Calculated properties

1. Σ11(113) GB in Cu with interstitial C at site 1 and substitutional C at the expanded site (4× supercell): PET-MAD (a learned potential) GB segregation energy E_seg per defect -0.781 eV, grain boundary energy per unit area -0.248 J m-2, excess volume Vex 0.420 Å
2. Σ5 twist (100) grain boundary in Cu with S in hole 1 and S for its tight atom: PET-MAD (a learned potential) GB segregation energy E_seg per defect -0.24 eV, grain boundary energy per unit area 0.58 J m-2, excess volume Vex 1.03 Å
3. Σ5(310) molybdenum grain boundary with carbon occupying interstitial position 1: r²SCAN (VASP, on a learned potential's structure, mesh ang: 32) GB segregation energy E_seg per defect -2.47 eV
4. a Σ13(510) grain boundary in Mo with S in hole 1 and S for its tight atom: r²SCAN (our DFT code, relaxing) GB segregation energy E_seg per defect -2.50 eV, excess volume Vex 1.12 Å, resistance-area product 1.457 fΩ m²
5. a (20-23) grain boundary in Ru with S for its tight atom: PET-MAD (a learned potential) GB segregation energy E_seg per defect -1.32 eV, grain boundary energy per unit area 0.821 J m-2, excess volume Vex 0.428 Å